Calculated properties

Q: What does DFT (r2SCAN) give for CoPtZn2 (P4/mmm)?
A: The electric field gradient asymmetry η at the cobalt nucleus is 0.12, the main component V_zz of the EFG tensor at Pt is 15.8 ×10²¹ V/m² and the electric field gradient asymmetry η at the platinum nucleus is 0.06.

Q: What does DFT (r2SCAN) give for tetragonal PdIrNb2 (P4/mmm)?
A: The electric field gradient asymmetry η at the niobium nucleus is 0.29, the main component V_zz of the EFG tensor at Ir is -4.62 ×10²¹ V/m² and the electric field gradient asymmetry η at the iridium nucleus is 0.00.